DFT results

Compound	Symmetry	System	Method	Mean distance from N to 3 Si neighbours (for the defect's N, 64-site cell, one k-point) [Å]
diamond cubic Si	Fd-3m	N on Si's site next to a vacancy of Si, charge 0, Cs symmetry	HSE06 at r²SCAN's lattice	1.836